First-principles data

monoclinic BiSb3SeS2Te3 (Cm) by MACE-MPA-0+D3(BJ) (machine-learned potential) → mixing enthalpy with respect to R3m BiSb3Se3Te3 and R3m BiSb3S3Te3 -0.123 meV/atom